DFT results

r²SCAN+D3(BJ) gives SnCd2HgS4 in I-42m a median of the energy distribution of optical transitions of 4.813 eV.